Simulation summary

Formula, Space group, Case, Functional, Remark, Result
zinc monoxide, -, "migration of the argon interstitial, wurtzite, net charge 0", RPA+ on HSE06's orbitals, this method missed its lab check, hopping barrier within the (0 0 1) plane 0.73 eV
In2O3, -, "Fe migration by the interstitial mechanism, bixbyite, charge +2, unpaired electrons: 4", RPA+ on HSE06's orbitals, this method missed its lab check, migration energy for three-dimensional diffusion 0.62 eV
cubic yttrium sesquioxide, Ia-3, "vacancy-assisted diffusion of substitutional beryllium on yttrium sites, bixbyite, net charge -4", r2SCAN, "The guest and the vacancy have formal charges of one sign, so they may repel, and be kept together only by the definition", migration barrier in all three dimensions 2.44 eV
BN, P63/mmc, "Fe migration by the interstitial mechanism, hexagonal, charge 0, unpaired electrons: 2", r2SCAN, -, barrier to migration along the (0 0 1) plane 0.78 eV
chalcopyrite silver aluminum ditelluride, -, "migration of the silver interstitial, ion charge: 1, path: the easiest", r2SCAN+rVV10 on a learned potential's paths, -, activation barrier for hopping 0.16 eV
D0a Cu3Al, -, "migration of the copper interstitial, path: the easiest", r2SCAN on a learned potential's paths, -, activation barrier for hopping 0.06 eV
zirconium(IV) silicate, -, "migration of the nickel interstitial, zircon-type, net charge 0", CCSD(T) embedded in RPA+, "In this method r2SCAN's two structures are level within 0.03 eV, so they probably aren't its own minimum and saddle, and its own barrier may be higher; this method missed its lab check", energy barrier to migration along [0 0 1] 0.01 eV
AlAs, F-43m, "Mg migration by the interstitial mechanism, zinc-blende, charge +2", HSE06, -, migration barrier in all three dimensions 1.04 eV
C, -, "Ge migration by the vacancy mechanism, diamond-cubic, on C's site, paired with a vacancy of C, charge -2", HSE06, this method missed its lab check, migration energy for three-dimensional diffusion 8.47 eV
gallium monophosphide, -, "migration of the molybdenum interstitial, zinc-blende, net charge 0", RPA+ on HSE06's orbitals, "If the spin changes on the way, to 4 unpaired electrons, the barrier in r2SCAN could be as low as 1.72 eV; If the spin changes on the way, to 4 unpaired electrons, the barrier in HSE06 could be as low as 1.74 eV; If the spin changes on the way, to 2 unpaired electrons, the barrier in r2SCAN in the smaller cell could be as low as 2.10 eV", migration energy for three-dimensional diffusion 2.45 eV
LaMnSi2, Cmcm, "Si migration by the vacancy mechanism, path: the easiest", r2SCAN on a learned potential's paths, -, activation barrier for hopping 1.00 eV
MgO, Fm-3m, "Al migration by the interstitial mechanism, rock-salt, charge +1", r2SCAN, -, migration barrier in all three dimensions 1.64 eV
trigonal intermetallic SrMg2Bi2, P-3m1, "magnesium diffusion via vacancies, ion charge: 2, path: the easiest", HSE06 on a learned potential's paths, -, activation barrier for hopping 0.57 eV
hexagonal aluminium nitride, P6_3mc, "vacancy-assisted diffusion of substitutional carbon on nitrogen sites, wurtzite, doubly positive", r2SCAN, -, barrier to migration along the (0 0 1) plane 3.42 eV; energy of the highest saddle point for an impurity jump 2.09 eV; upper limit on E_mig for 3D diffusion 3.56 eV
tetragonal strontium titanium trioxide, I4/mcm, "migration of the silicon interstitial, tetragonal, net charge +4", r2SCAN, -, migration barrier in all three dimensions 1.46 eV
cubic calcium difluoride, Fm-3m, "migration of the magnesium interstitial, fluorite-type, doubly positive", HSE06, -, migration barrier in all three dimensions 2.00 eV
cubic gallium(III) antimonide, F-43m, "migration of the zinc interstitial, zinc-blende, net charge 0", r2SCAN, "At the lowest form or the saddle a carrier is only weakly bound, and spreads over much of the supercell", migration barrier in all three dimensions 1.33 eV
cubic titanium(III) nitride, Fm-3m, "vacancy-assisted diffusion of substitutional indium on titanium sites, rock-salt", r2SCAN, -, migration barrier in all three dimensions 3.79 eV; energy of the highest saddle point for an impurity jump 1.90 eV
SiC, -, "Bi migration by the vacancy mechanism, 4H, on Si's site, paired with a vacancy of Si, charge -2, unpaired electrons: 1", r2SCAN, this method missed its lab check, hopping barrier within the (0 0 1) plane 3.15 eV
Sc2O3, Ia-3, "Ag migration by the interstitial mechanism, bixbyite, charge +1", HSE06, -, migration barrier in all three dimensions 1.24 eV
MoRu3, P-6m2, "Ru migration by the vacancy mechanism, path: the easiest", r2SCAN on a learned potential's paths, -, activation barrier for hopping 1.82 eV
rhombohedral lanthanum aluminium oxide, R-3c, "migration of the beryllium interstitial, rhombohedral, doubly positive", HSE06, -, migration barrier in all three dimensions 1.02 eV
Ba2V3O9, P21, "Ba migration by the vacancy mechanism, charge: 2, path: the easiest", HSE06 on a learned potential's paths, -, activation barrier for hopping 1.18 eV
tetragonal titanium(IV) oxide, I4_1/amd, "migration of the tantalum interstitial, anatase, net charge +5", HSE06, "In r2SCAN a form with the displaced host atom further from the guest, or the host further rearranged, lies up to 0.3 eV below the lowest compact form", migration barrier in all three dimensions 2.34 eV